Q: What does DFT (PBE) give for Ti3Ni7Al5 (R3m, #160)?
A: The shear modulus is 66 GPa and the Young's modulus is 173 GPa.